one CH4 molecule on free-standing monolayer h-BN with a ten-atom hole (two fused rings) whose 8 rim atoms each carry one H (at the saddle point for crossing the sheet, with one of the relaxed defect's two inequivalent sides defined as upper) was studied in r2SCAN+rVV10, where its ν_harm of the permeant's 7th highest vibration with the membrane immobilised equals 1334 cm⁻¹, its ν_harm of the permeant's 8th highest vibration with the membrane immobilised equals 1310 cm⁻¹, its ν_harm of the permeant's 9th highest vibration with the membrane immobilised equals 1307 cm⁻¹, its ν_harm of the permeant's 10th highest vibration with the membrane immobilised equals 266 cm⁻¹, its ν_harm of the permeant's 11th highest vibration with the membrane immobilised equals 246 cm⁻¹ and its ν_harm of the permeant's 12th highest vibration with the membrane immobilised equals 198 cm⁻¹.